[r²SCAN+rVV10//rev-vdW-DF2] CCCHCCHO* + O* → CCCHCCO* + OH* step on the (111) surface of Cu (remark: not checked against measurements): energy of reaction with all species adsorbed separately = 0.05 eV
[HSE] InGaZnO4 (indium gallium zinc oxide) [P2/m], vacancy–Zn defect pair (v(O)–Zn(Ga)), cations ordered, energetically most favourable configuration at each charge (remark: not checked against measurements): relaxation volume ΔV_rel of the -1 charge state, Fermi energy at the valence band edge = -2.9 Å³, relaxation volume for q = -1, EF at the CBM = -6.6 Å³, ∂E^f/∂ε_biax, (001) plane, tensile ε > 0, q = -1, EF = VBM = 42 meV/%, strain derivative of the defect formation energy under uniaxial tension along [100], charge state -1, Fermi level at the VBM = 23 meV/%